Simulation summary

r²SCAN run on Cu7 Pt4 Rh1 [No. 164], Al-for-Pt substitution (site 2 of 2), 25% Al finished: N(E) within ~0.4 eV of E_F = 0.543 states/eV per atom
r²SCAN run on Mg2WMoO6 [R3], Cl substituting for O (site 2 of 2), 1 in 24 finished: N(E) within ~0.4 eV of E_F = 0.172 states/eV per atom, spin polarization around the Fermi energy = -88.37 %, net spin magnetic moment per cell = 7 μ_B, highest spin magnetic moment among all atomic sites = 1.783 μ_B